First-principles data

r²SCAN gives tetragonal Rh2Hf3C2 (I4/mmm, #139) a shear modulus of 119 GPa and an E-modulus of 303 GPa.

r²SCAN predicts that hexagonal Rh2YSi (P6_3/mmc, #194) has a shear modulus of 78 GPa and an E-modulus of 202 GPa.

r²SCAN gives Sc4ZrO (C2/m) a shear modulus of 37 GPa and an E-modulus of 97 GPa.

r²SCAN predicts that monoclinic Nb2TiC2 (C2/c, #15) has a shear modulus of 100 GPa and an E-modulus of 258 GPa.